Computed values

compound	space group	case	functional	remark	result
Si	Fd-3m, No. 227	Shockley partial with its Burgers vector at 90° to the dislocation line, Burgers vector 1/6⟨112⟩, line along ⟨110⟩, glide plane (111), core structure: glide set, with the single-period reconstruction, dipole array with cores 19 Å apart	dielectric-dependent r2SCAN hybrid on r2SCAN geometries	the same calculation in HSE06 missed its lab check	E_HOMO − E_VBM(bulk), with bulk Eg = 1.14 eV 0.09 eV; LUMO energy above the bulk valence-band edge, with a bulk bandgap of 1.14 eV 0.96 eV
4H-SiC (space group P6₃mc) in which Al replaces 2.08% of the Si atoms (1.0×10²¹ cm⁻³)	-	periodic supercell, dopant charge state q = 0, h site next to 4 C, undoped r2SCAN cell parameters, site point group 3m, SOC not included	HSE06 on r2SCAN geometries	this method missed its lab check; another form is close in energy, and other methods may prefer it	calculated energy gap change of the dopant-free host with an equal number of holes in a homogeneous neutralizing background -0.030 eV; optical effective mass m*_opt of the dopant-free host with as many holes and a uniform neutralizing background 0.986 m_e; unscreened free-carrier plasma energy of the dopant-free host under p-type jellium doping to the same carrier concentration 1.19 eV
cubic AlAs	-	Mg replacing Al (Mg(Al)), q = -1, defect density 1×10²⁰ cm⁻³, RTA at 300 K, without phonon-carrier scattering	HSE06 (partly with r2SCAN force constants) + T-matrix and Boltzmann transport	the same calculation in r2SCAN missed its lab check on dopants that give free carriers; the defect's scattering is probably a little low	ν at 50% cumulative κL 1.9 THz; MFP below which phonons contribute 50% of the lattice thermal conductivity 350 nm
3C-SiC (space group F-43m) with 1.56% of the C atoms replaced by As (7.6×10²⁰ cm⁻³)	-	periodically repeated neutral dopants, lattice constants fixed at the undoped r2SCAN values, no SOC	LAK on r2SCAN geometries	not checked against measurements	ΔE of the lowest split CBM level (doped minus undoped) -0.273 eV; spectral weight of the lowest CBM-derived level 32 %; doping-induced shift of the second-lowest level of the split conduction band edge 0.000 eV; spectral weight carried by the second-lowest level arising from the conduction-band-edge splitting 66 %
InAl7N8	Cm, No. 8	P interstitial (P(i)), ordered alloy	DD-RSH-CAM	a lower state may be missing; this method missed its lab check on levels	zero-phonon line for electron capture in charge state +1 2.62 eV; structural relaxation energy after a defect of charge +1 captures an electron 0.76 eV; average vibrational quantum for electron capture by a centre of charge +1 86 meV; lower limit of the Huang-Rhys parameter for electron capture at q = +1 8.9; classical barrier for nonradiative electron capture in the +1 charge state 1.14 eV; free-to-bound emission peak (radiative electron capture, initial q = +1) 1.86 eV
added indium atom in amorphous SiO2 of low density	-	averaged over the lowest-energy site in each cell	HSE06 on r2SCAN geometries	not checked against measurements; the glass is a bond-switching model	E(+1/+2) - E_VBM 0.19 eV; E(0/+1) - E_VBM 5.79 eV
(Al, F) co-doped rutile TiO2 with 1 Al replacing Ti and 1 F replacing O in 8 formula units	-	lowest-energy config. found, (110) film strained to match RuO2, s.g. Cm, ideal rutile axes a ≤ b	DFT-LDA	not checked against measurements; undoped rutile TiO2 comes out much too soft; includes local shifts around the defects	mean Ti polar displacement ⟨ua⟩ 0.010 Å; average Ti polar off-centering along b 0.010 Å; mean polar off-centring of titanium along the c axis 0.129 Å
HfBi2	Pnnm, No. 58	r2SCAN-optimized geometry with lattice parameters c < a < b	r2SCAN meta-GGA	without dispersion, so weakly bound layers or chains may lie too far apart	(ρ₀λ)_a, constant mean free path 127 ×10⁻¹⁶ Ω m²; ρ₀λ product along b (constant mean free path approximation) 56.4 ×10⁻¹⁶ Ω m²; ρλ along the c axis at constant λ 61.6 ×10⁻¹⁶ Ω m²; resistivity times electron mean free path (same λ for all states, from the directional mean of the conductivity) 71.7 ×10⁻¹⁶ Ω m²
amorphous In-Zn oxide (In:Zn = 1:3)	-	11 non-hydroxyl O atoms (those within 4 Å of the defect) at interstitial H (charge -1; as a hydroxyl; nearest metals Zn at 2.2 Å, Zn at 2.4 Å, Zn at 2.4 Å, In at 2.6 Å and Zn at 2.7 Å)	r2SCAN meta-GGA	not checked against measurements; a learned potential made the glass; it may ionize in a larger cell; metals trap two of the electrons, and in HSE06 such forms are almost never as stable as charge +1; includes a lasting rearrangement of the glass; without the cell's charged background, about 0.2 eV higher per unit of positive charge	site-averaged initial-state O 1s CLBE shift relative to the same sites without the defect 0.00 eV
Th-doped Ir(111)/bcc Ta(110) coincidence interface	-	substituting on the most compressed Ir site, one solute atom per 0.77 nm², matched at 6:5 surface cells, rotated by 19.5°, Ta strained by 0.8% and -1.3%	r2SCAN meta-GGA	not checked against measurements; an idealized interface, with no sites tried inside the Ta	segregation energy relative to a substitutional site in bulk Ir (negative = favorable segregation) -0.55 eV
amorphous indium gallium zinc oxide with an atomic ratio of In:Ga:Zn = 1:2:1	-	O atom (bonded to 2 In, 1 Ga and 1 Zn; to 1 In, 1 Ga and 1 Zn without the defect; 2.68 Å from the defect) at an O vacancy holding two H (charge 0; as two H on metals; the missing O was bonded to 3 In; nearest metals In at 2.1 Å, In at 2.1 Å, In at 2.1 Å, Ga at 3.2 Å and Zn at 3.7 Å)	r2SCAN meta-GGA	such values missed their lab check; a learned potential made the glass	nuclear quadrupole coupling constant C_Q of ¹⁷O -1.37 MHz; quadrupolar asymmetry 0.87
a-WO3 with 4.1 OH/nm² (W native oxide model)	-	MoCl5 adsorbed on a full inhibitor layer of bis(dimethylamino)dimethylsilane (bound by SiMe2(NMe2)2 + 2 H* → SiC4H13N* + C2H7N; 2.0 per nm²), less one molecule per cell,, 1.46 nm² periodic slab, gas held at 10 Pa	transition-state theory on r2SCAN+rVV10	not checked against measurements; one patch of a glass that a learned potential made; with estimated vibrations	log10 θ_mol,eq (fractional, non-reactive) at 400 °C -0.3
clean (0001) surface of cobalt in comparison with amorphous SiO2 bearing 4.1 OH per square nanometer	-	initial uptake of tricarbonyl(trimethylenemethane)ruthenium after the inhibitor ethanol (100 Pa; a full layer wherever it stays), P_prec = 10 Pa	transition-state theory on optB88-vdW//r2SCAN+rVV10 (no better than guessing on published processes)	r2SCAN+rVV10 missed its lab check on sticking probabilities; first steps on ideal surfaces, not a film's selectivity; one patch of a glass that a learned potential made; the limits are for a further step that takes 1 s or no time; the reference surface relaxed to a lower form; the slab has a lower form; this approach missed its lab check on selectivity; uptake on Co(0001) is rough	lower estimate of log10 of the relative uptake rate, Co(0001) vs. SiO2, at T = 250 °C -11.5; lower estimate of log10 of the relative uptake rate, Co(0001) vs. SiO2, at T = 350 °C -9.6; upper limit of log10 of the uptake rate on Co(0001) over that on SiO2 at 250 °C -9.2; upper limit of log10 of the uptake rate on Co(0001) over that on SiO2 at 350 °C -5.7
Br atom loss from gas-phase BiBr2⁻ to give BiBr⁻	-	-	ωB97M-V//ωB97X-D3(BJ)	not checked against measurements	E_diss at 0 K 2.89 eV
Zn substituting for Al at the Σ3 (112)[1-10] symmetric tilt grain boundary in RuAl with the CsCl structure	-	A = 0.87 nm² per solute	DFT (PBEsol)	not checked against measurements	Rice-Wang embrittlement energy per solute atom, signed negative for embrittlers and positive for cohesion enhancers, solute at its lowest-energy site on either fracture surface -0.29 eV
α-Al2O3	R-3c, No. 167	C interstitial (C(i)), in the most stable geometry along its diffusion pathway	HSE06 hybrid DFT	not checked against measurements	relaxation volume in charge state -2 with the Fermi level at the valence band maximum 15.1 Å3; relaxation volume in charge state -2 with the Fermi level at the conduction band minimum -1.3 Å3
GaEt3 adsorbed on bare Mo(110)	-	molecular adsorption, coverage 0.89 nm⁻²	rev-vdW-DF2	at best metastable, as a reacted form is lower in r2SCAN+rVV10	d_min(Ga_ads-Mo_surf) 2.70 Å
α-quartz SiO2	P3_221, No. 154	P replacing O (P(O)), total magnetic moment 1 μB for q = +2 and 2 μB for q = +1, metastable configuration at q = +1	HSE06 hybrid DFT	it has rearranged away from the named sites; one vibration describes it poorly; such values missed their lab check	Huang–Rhys factor S for relaxation in charge state +2 from the geometry of charge state +1 47; effective phonon energy ħΩ in charge state +2, along the +2/+1 configuration coordinate 33 meV; Huang–Rhys factor S for relaxation in charge state +1 from the geometry of charge state +2 200; effective phonon energy ħΩ in charge state +1, along the +2/+1 configuration coordinate 15 meV; 0 K emission peak width (FWHM) for capture of a CBM electron by the +2 charge state 0.70 eV
clean W(110) surface	-	reaction Hf(NMe2)4 → C8H23HfN4* + H* (by C-H scission; Hf(NMe2)4 = tetrakis(dimethylamido)hafnium) at a full inhibitor layer of butanal (bound by butanal → C4H7O* + ½ H2; 4.0 per nm²), simulation cell cross-section 1.48 nm²	optB88-vdW//r2SCAN+rVV10	not checked against measurements; an unconfirmed saddle	transition-state energy relative to the separated reactants 0.55 eV; activation barrier from the adsorbed state 1.46 eV; change in transition-state energy due to the inhibitor (inhibited − uninhibited, most favorable site on each) 3.48 eV
amorphous Si3N4 with 4.3 NH2 and 4.3 NH per 100 Å² of surface	-	SiH3(NSi2H6) adsorbed, 1.16 nm² periodic slab, gas held at 10 Pa	transition-state theory on ωB97M-V//r2SCAN+rVV10	not checked against measurements; one patch of a glass that a learned potential made; the slab has a lower form	log10 θ_mol,eq (fractional, non-reactive) at 250 °C -6.6
MgNi2Sn	Fm-3m, No. 225	-	LAK	not checked against measurements	ballistic-limit conductance per cross-sectional area, current crossing the (001) plane 0.892 ×10¹⁵ S/m²; ballistic-limit conductance per cross-sectional area, current crossing the (110) plane 0.909 ×10¹⁵ S/m²; ballistic-limit conductance per cross-sectional area, current crossing the (111) plane 0.934 ×10¹⁵ S/m²; average Sharvin conductance per unit area over all plane orientations 0.910 ×10¹⁵ S/m²
atomic H on the Si-terminated C54-TiSi2(111) surface	-	axes a < b < c, 1.5 H atoms/nm², most stable site	rev-vdW-DF2	the clean surface is partly reconstructed	height of the hydrogen atom over the uppermost atoms of the pristine surface 0.55 Å; H–Si nearest-neighbour distance 1.64 Å; H–Ti nearest-neighbour distance 1.93 Å; AIM atomic charge q_H -0.58 e
free-standing (101) slab of polar orthorhombic (Pca21) ZrO2 with 8 cation layers	-	P ∥ c, 2 × (O → 2 F) per face, 37 Å² cell	r2SCAN on r2SCAN+rVV10 geometries	not checked against measurements; it may have no barrier to the lower form; only metastable	E_vac(P+ face) − E_vac(P− face) -2.47 eV
Al3Li	Pm-3m, No. 221	native Al interstitial (Al(i)), Al-Al dumbbell on the Al site, approximately along ⟨001⟩	r2SCAN meta-GGA	-	defect relaxation volume (108-site supercell) 46.0 Å3
gaseous GaMe2(PH3)	-	name: dimethyl(phosphine)gallium	ωB97M-V//ωB97X-D3(BJ)	-	Ga 4p character of the vertically ionized orbital 45 %; Ga 4s character of the vertically ionized orbital 18 %; H 1s character of the vertically ionized orbital 11 %; C 2p character of the vertically ionized orbital 10 %; share of the vertical-ionization hole orbital not accounted for by the isolated atoms' occupied shells 9 %; rms radius of the orbital vacated by ionization without geometry relaxation 2.0 Å
dissociation of an isolated GeHI2 molecule into GeHI and I⁻ upon capture of a free electron	-	-	r2SCAN-D4//ωB97X-D3(BJ)	not checked against measurements	thermochemical threshold at 0 K -1.36 eV
reaction [Al(H2O)6]³⁺ + NCS⁻ ⇌ [Al(NCS)(H2O)5]²⁺ + H2O in aqueous solution	-	ligand, in any protonation state: thiocyanate	PBE0-D3(BJ)/SMD//B3LYP-D4 with no outer waters	the same calculation in ωB97M-V/SMD missed its lab check; the method's mean absolute error on like measurements is 8.8 log units	log10 of the association constant at 25 °C 8.8
bixbyite In2O3	-	Mg replacing In paired with a vacant In site (Mg(In)–Va(In)), charge 0, spin 1, on the In site with 6 O at a mean 2.18 Å and the In site with 6 O at a mean 2.19 Å, about C1 symmetry, nucleus: O with 3 In at 2.07 to 2.15 Å, 2.82 Å from the atom with the most spin	PBEsol on HSE06 geometries	-	isotropic hyperfine interaction with the oxygen-17 nucleus -3.29 MHz; b(¹⁷O) in A∥ = a + 2b -5.22 MHz; eQV_zz/h at the ¹⁷O nucleus 5.09 MHz; net spin within the atom's Voronoi cell 0.066 electrons
Si0.75Ge0.25(001) 2×1, Cl-covered, strained to Si, −1.0%	-	reaction SiH4(g) + Cl* → H* + SiH3Cl(g) (exchange with a surface group; the two bonds swap partners) at a surface Si atom, periodic surface cell, 2.36 nm²	ωB97M-V//r2SCAN+rVV10 with a CCSD(T) cluster correction	not checked against measurements; one random arrangement of the alloy	activation energy from the adsorbed state 1.70 eV; transition-state energy relative to the separated reactants 1.55 eV; barrier for the back reaction of the adsorbed products 1.67 eV
OH-terminated amorphous HfO2 (6.7 OH nm⁻²)	-	reaction [C5H7O2]* + Ru(EtCp)2 → EtCp* + [C5H7O2]Ru(EtCp)* (Ru(EtCp)2 = bis(ethylcyclopentadienyl)ruthenium) at a full inhibitor layer of acetylacetone (enol) (bound by Hacac + OH* → C5H7O2* + H2O; 3.3 per nm²), less one molecule per cell,, 1.19 nm² periodic slab, gas held at 10 Pa	transition-state theory on optB88-vdW//r2SCAN+rVV10	not checked against measurements; crowded by its periodic images; from a constrained structure, not a true saddle; one patch of a glass that a learned potential made; with estimated vibrations	log10 of the rate constant from the adsorbed state in s⁻¹ at 250 °C -34.7
wurtzite AlN with 4.17% Mg and 2.08% V on the cation sublattice	-	0 GPa, one Al45Mg2VN48 quasirandom supercell, lowest of the unconstrained ferroelectric switching paths found, 48 formula units	DFT (PBEsol)	not checked against measurements	polarisation switching barrier 85.6 meV per formula unit
4-layer WSe2 slab with the stacking sequence AbA BcB AbA BcB	-	anions in capital letters, lowest plane first, gate-doped equally from both sides, carrier distribution at 300 K, atoms not allowed to move	rev-vdW-DF2 with spin-orbit coupling	not checked against measurements	fraction of the doped electrons in layer 3 from the bottom at n = 1×10¹³ cm⁻² 0.37; fraction of the doped electrons in layer 4 from the bottom at n = 1×10¹³ cm⁻² 0.16; fraction of the doped electrons in layer 1 from the bottom at n = 3×10¹³ cm⁻² 0.25; fraction of the doped electrons in layer 2 from the bottom at n = 3×10¹³ cm⁻² 0.24; fraction of the doped electrons in layer 3 from the bottom at n = 3×10¹³ cm⁻² 0.31; fraction of the doped electrons in layer 4 from the bottom at n = 3×10¹³ cm⁻² 0.20